Simulation summary

Within r2SCAN with HSE06 band edges, Nb on Al's site in YAl3N4 [Cm] (an ordered alloy, on the 2a site with 4 N neighbours at a mean 1.95 Å) (remark: less sure for a partly filled d or f shell; the host's gap may be too narrow) is found to have a transition level above valence band (+2/+1) of 2.52 eV, a transition level below conduction band (+2/+1) of 1.19 eV, a transition level above valence band (+1/0) of 2.89 eV and a transition level below conduction band (+1/0) of 0.82 eV.
Au_Ti in tetragonal SrTiO3 (overall spin moment 1 μB when the defect charge is 0, 0 μB when it is -1) was studied in r2SCAN (remark: one charge is never the lowest (negative U); depends on the cell's size; may include a distortion of the host itself; this method missed its lab check), where its transition level above valence band (0/-1) equals 1.34 eV and its transition level below conduction band (0/-1) equals 0.96 eV.
Within DD-RSH-CAM, Bi on S's site in zinc-blende ZnS [F-43m] (remark: spin-orbit coupling matters here, and is left out; this method missed its lab check) is found to have a transition level above valence band (0/-1) of 2.25 eV and a transition level below conduction band (0/-1) of 1.85 eV.
Within rev-vdW-DF2, Zr on Mo's site beside O on S's site in free-standing monolayer 2H-MoS2 (remark: such values missed their lab check) is found to have a transition level above valence band (0/-1) of 0.76 eV, a transition level below conduction band (0/-1) of 0.96 eV, a transition level relative to the vacuum level (0/-1) of -5.40 eV, a transition level above valence band (-1/-2) of 1.73 eV, a transition level below conduction band (-1/-2) of -0.01 eV and a transition level relative to the vacuum level (-1/-2) of -4.43 eV.
Ni_i in cubic Sc2O3 was studied in G0W0@r2SCAN + r2SCAN relaxation energies (remark: a lower state may be missing; less sure for a partly filled d or f shell; the host's gap may be too narrow; not converged with the cell's size; not checked against measurements), where its transition level above valence band (+1/0) equals 3.98 eV.
Within DD-RSH-CAM, Cr on Mg's site in MgZnSe2 [P-4m2] (an ordered alloy) (remark: less sure for a partly filled d or f shell; this method missed its lab check) is found to have a transition level above valence band (+1/0) of 0.65 eV, a transition level below conduction band (+1/0) of 3.10 eV, a transition level above valence band (0/-1) of 3.34 eV and a transition level below conduction band (0/-1) of 0.41 eV.
Within DD-r2SCAN, Sc on Hf's site next to Ta on Hf's site in HfZrO4 [Pc] (an ordered alloy, in its lowest form at each charge) (remark: not checked against measurements) is found to have a transition level above valence band (0/-1) of 5.19 eV, a pressure coefficient of the transition level's height above the valence band (0/-1) of 17 meV/GPa and a pressure coefficient of the transition level's depth below the conduction band (0/-1) of -4 meV/GPa.
Al-for-Se substitution in a freestanding 1T-phase PtSe2 monolayer was studied in HSE06 (remark: such values missed their lab check), where its transition level above valence band (+1/0) equals 0.30 eV, its transition level below conduction band (+1/0) equals 1.67 eV, its transition level relative to the vacuum level (+1/0) equals -5.83 eV, its transition level above valence band (0/-1) equals 0.95 eV, its transition level below conduction band (0/-1) equals 1.03 eV and its transition level relative to the vacuum level (0/-1) equals -5.18 eV.